First-principles data

formula & space group & system & theory & remark & result \\
\hline
CoCuIn2 & P4/mmm & neutral In-on-Cu antisite, 32-atom cell, from the pure elements & r²SCAN & - & defect formation energy 1.37 eV \\
Au₂BaGa₂ & I4/mmm, #139 & - & GGA-PBEsol & - & density of states within about 0.4 eV of the Fermi level 0.528 states/eV per atom \\
413 MAX phase AlN₃Ti₄ & - & boron at the nitrogen position (site 2 of 2), doped with 4.17% boron & r²SCAN & doubtful: the moment doesn't fit the electron count, so bands are partly filled on this k-mesh & net spin moment of the cell 0.975 μB; largest spin moment on one atom 0.058 μB \\
laitakarite (Bi4Se3) & R-3m & Be substituting for Bi (3-fold site), 1 in 16 & DFT-LDA & doubtful & net spin moment of the cell 0.001 μB; largest spin moment on one atom 0.000 μB \\